We ran ωB97M-V//ωB97X-D3(BJ) on the gas-phase reaction CH3CH2OH + Si(O)(OSiH3)3 → CH2CH2OH + Si(OH)(OSiH3)3 (second reactant: a molecular model of a non-bridging oxygen, which is an Si-O radical; surface modeled: silica) (remark: not checked against measurements) and found that its activation enthalpy at 298 K (from separated reactants, doublet path) is -24.1 kJ/mol. We ran ωB97M(2)//PBE0-D3(BJ) on the gas-phase reaction SiHMe3 + H2O → SiMe3(OH) + H2 (remark: not checked against measurements; the barrier from the reactants' complex may be much higher) and found that its activation enthalpy at 298 K (one step, from separated reactants) is 160.3 kJ/mol. We ran PBE0-D3(BJ)//ωB97X-D3(BJ) on gas-phase silyl group transfer between NbF5 and SiHCl3 producing Nb(SiCl3)F4 and HF (remark: not checked against measurements) and found that its activation enthalpy at 298 K (from separated reactants, singlet path) is 154.3 kJ/mol. When the gas-phase ligand exchange SiHCl3 + AlH3 → SiH2Cl2 + AlH2Cl is calculated with r2SCAN-D4//ωB97X-D3(BJ) (remark: not checked against measurements), the activation enthalpy at 298 K (from separated reactants, singlet path) is -5.2 kJ/mol. When the ligand redistribution Al(CH3)2Cl(g) + SiCl4(g) → Al(CH3)Cl2(g) + SiCl3CH3(g) is calculated with ωB97M-V//ωB97X-D3(BJ) (remark: not checked against measurements), the activation enthalpy at 298 K (from separated reactants, singlet path) is 86.2 kJ/mol. When the gas-phase reaction Al(CH3CH(CH2)CH3)2(CH3) → AlH(CH3CH(CH2)CH3)(CH3) + CH3C(CH2)CH3 is calculated with r2SCAN+rVV10//PBE0-D3(BJ) (remark: the same calculation in ωB97M-V missed its lab check on main-group barriers; the saddle lies below the separated products), the activation enthalpy at 298 K (one step) is 84.9 kJ/mol. We ran r2SCAN-D4//PBE0-D3(BJ) on the gas-phase reaction HfEtCl3 → HfHCl3 + C2H4 (remark: not checked against measurements; the saddle lies below the separated products) and found that its activation enthalpy at 298 K (one step) is 127.9 kJ/mol. We ran ωB97M-V//ωB97X-D3(BJ) on the gas-phase oxidative addition Ir(MeCp) + CH3OH → IrH(CH3O)(MeCp) (remark: this method missed its lab check on activation energies; strong spin-orbit coupling is left out) and found that its activation enthalpy at 298 K (from separated reactants, triplet path) is -39.7 kJ/mol.